DFT results

tetragonal N1 Ni1 Sn1 Sr1 [P4/nmm, #129] by SevenNet-0 (machine-learned potential) → elastic constant C44 26.99 GPa, Poisson's ratio (Hill average) 0.355, longitudinal speed of sound in a polycrystal 4.315 km/s, transverse speed of sound in a polycrystal 2.048 km/s, elastic Debye temperature 258.9 K
tetragonal Al1 Ge1 Ni1 [P4/nmm, #129] by MACE-MPA-0 (machine-learned potential) → elastic constant C44 43.94 GPa, Poisson's ratio (Hill average) 0.325, longitudinal speed of sound in a polycrystal 5.364 km/s, transverse speed of sound in a polycrystal 2.729 km/s, elastic Debye temperature 372.6 K
ScNiSi [P-62m] by PET-OMat-S (machine-learned potential) → elastic constant C44 91.13 GPa, Poisson's ratio (Hill average) 0.272, longitudinal speed of sound in a polycrystal 6.770 km/s, transverse speed of sound in a polycrystal 3.790 km/s, elastic Debye temperature 513.0 K
tetragonal Ni1 Pd1 Ti2 [P4mm, #99] by PET-OMat-S (machine-learned potential) → elastic constant C44 63.83 GPa, Poisson's ratio (Hill average) 0.331
tetragonal Ba2 I2 Mg1 S2 [I4/mmm, #139] by PET-OMat-S+D3(BJ) (machine-learned potential) → elastic constant C44 13.72 GPa, Poisson's ratio (Hill average) 0.265, longitudinal speed of sound in a polycrystal 3.631 km/s, transverse speed of sound in a polycrystal 2.054 km/s, elastic Debye temperature 216.1 K
trigonal Ga1 H1 Rb1 Sb1 [P3m1, #156] by SevenNet-0+D3(BJ) (machine-learned potential) → elastic constant C44 12.49 GPa, Poisson's ratio (Hill average) 0.317, longitudinal speed of sound in a polycrystal 3.108 km/s, transverse speed of sound in a polycrystal 1.609 km/s, elastic Debye temperature 179.9 K
tetragonal Ag2 Pb1 Te4 Zn1 [I-4, #82] by SevenNet-0 (machine-learned potential) → elastic constant C44 8.59 GPa, Poisson's ratio (Hill average) 0.429, longitudinal speed of sound in a polycrystal 2.615 km/s, transverse speed of sound in a polycrystal 0.921 km/s, elastic Debye temperature 95.51 K
ZnHgS2 [I-42d] by CAM-B3LYP → elastic constant C44 39.58 GPa, highest zone-centre vibration of the computed cell 315.0 cm⁻¹, Poisson's ratio (Hill average) 0.320, longitudinal speed of sound in a polycrystal 4.234 km/s, transverse speed of sound in a polycrystal 2.177 km/s, elastic Debye temperature 255.7 K
rhombohedral Mg1 Se2 Zn1 [R-3m, #166] by PET-MAD-S 1.6 (machine-learned potential) → elastic constant C44 29.46 GPa, Poisson's ratio (Hill average) 0.307, longitudinal speed of sound in a polycrystal 4.666 km/s, transverse speed of sound in a polycrystal 2.460 km/s, elastic Debye temperature 303.0 K
rhombohedral Al1 Hf2 Pt3 [R-3m, #166] by MACE-MPA-0 (machine-learned potential) → elastic constant C44 53.21 GPa, Poisson's ratio (Hill average) 0.309, longitudinal speed of sound in a polycrystal 4.302 km/s, transverse speed of sound in a polycrystal 2.261 km/s, elastic Debye temperature 292.7 K
rhombohedral Cl1 H6 I1 O2 [R3m, #160] by rVV10 → elastic constant C44 8.25 GPa, highest zone-centre vibration of the computed cell 2899 cm⁻¹, energy of mixing from H3OI and H3OCl in the R3m structure 6.989 meV/atom, Poisson's ratio (Hill average) 0.282
rhombohedral Nb1 W6 [R-3m, #166] by GFN1-xTB (tight binding) → elastic constant C44 119.2 GPa, Poisson's ratio (Hill average) 0.298, longitudinal speed of sound in a polycrystal 5.345 km/s, transverse speed of sound in a polycrystal 2.867 km/s, elastic Debye temperature 372.7 K
rhombohedral Ga3 Mg2 Ru1 [R-3m, #166] by SevenNet-l3i5 (machine-learned potential) → elastic constant C44 37.87 GPa, Poisson's ratio (Hill average) 0.366, longitudinal speed of sound in a polycrystal 4.836 km/s, transverse speed of sound in a polycrystal 2.224 km/s, elastic Debye temperature 291.4 K
trigonal C1 Mo1 N1 Ti1 [P31m, #157] by PET-OMAD-S (machine-learned potential) → elastic constant C44 142.9 GPa, Poisson's ratio (Hill average) 0.290, longitudinal speed of sound in a polycrystal 8.085 km/s, transverse speed of sound in a polycrystal 4.395 km/s, elastic Debye temperature 664.1 K
cubic Au1 In1 La1 Sr1 [F-43m, #216] by PBEsol → elastic constant C44 24.54 GPa, Drude plasma energy (mean over directions) 4.377 eV, resistivity times mean free path, ρλ (mean over directions) 14.72 10⁻¹⁶ Ω m², Poisson's ratio (Hill average) 0.347, longitudinal speed of sound in a polycrystal 3.064 km/s, transverse speed of sound in a polycrystal 1.484 km/s
hexagonal Co2 Ni1 Sn2 [P-6m2, #187] by PET-OMat-S (machine-learned potential) (remark: not the ground state) → elastic constant C44 48.67 GPa, Poisson's ratio (Hill average) 0.321, longitudinal speed of sound in a polycrystal 4.653 km/s, transverse speed of sound in a polycrystal 2.390 km/s, elastic Debye temperature 318.2 K
FeInAl2 [I4/mmm] by SevenNet-0 (machine-learned potential) → elastic constant C44 23.72 GPa, Poisson's ratio (Hill average) 0.398
tetragonal Ag1 La3 [P4/mmm, #123] by PET-OMat-S (machine-learned potential) → elastic constant C44 25.43 GPa, Poisson's ratio (Hill average) 0.269, longitudinal speed of sound in a polycrystal 2.673 km/s, transverse speed of sound in a polycrystal 1.502 km/s, elastic Debye temperature 156.6 K
rhombohedral Al3 Ga1 Zr2 [R-3m, #166] by PET-MAD-S 1.6 (machine-learned potential) → elastic constant C44 96.66 GPa, Poisson's ratio (Hill average) 0.170, longitudinal speed of sound in a polycrystal 6.644 km/s, transverse speed of sound in a polycrystal 4.189 km/s, elastic Debye temperature 531.8 K
tetragonal Ag2 Cu1 Ge1 S4 [I-4, #82] by SevenNet-l3i5 (machine-learned potential) → elastic constant C44 17.48 GPa, Poisson's ratio (Hill average) 0.401, longitudinal speed of sound in a polycrystal 4.054 km/s, transverse speed of sound in a polycrystal 1.646 km/s, elastic Debye temperature 199.7 K
Zr2GeC [R3m] by MACE-MPA-0 (machine-learned potential) → elastic constant C44 70.31 GPa, Poisson's ratio (Hill average) 0.279, longitudinal speed of sound in a polycrystal 5.968 km/s, transverse speed of sound in a polycrystal 3.305 km/s, elastic Debye temperature 430.4 K
tetragonal Ba2 O1 P2 Pb2 [I4/mmm, #139] by GAM → elastic constant C44 18.85 GPa, Poisson's ratio (Hill average) 0.262, longitudinal speed of sound in a polycrystal 3.437 km/s, transverse speed of sound in a polycrystal 1.952 km/s, elastic Debye temperature 208.5 K
tetragonal S1 Se3 Sr4 [P4/mmm, #123] by PET-OMAD-S (machine-learned potential) → elastic constant C44 20.61 GPa, Poisson's ratio (Hill average) 0.248, longitudinal speed of sound in a polycrystal 4.381 km/s, transverse speed of sound in a polycrystal 2.535 km/s, elastic Debye temperature 272.8 K
rhombohedral F6 Rh1 Tl1 [R-3, #148] by PET-MAD-S 1.6+D3(BJ) (machine-learned potential) → elastic constant C44 39.70 GPa, Poisson's ratio (Hill average) 0.301, longitudinal speed of sound in a polycrystal 3.567 km/s, transverse speed of sound in a polycrystal 1.903 km/s, elastic Debye temperature 268.1 K